the RPA on the spins' coupling (on r2SCAN+U's orbitals) predicts that nickel ferrite in Imma, No. 74 has an E_AFM − EFM (RPA) of -188 meV per magnetic atom.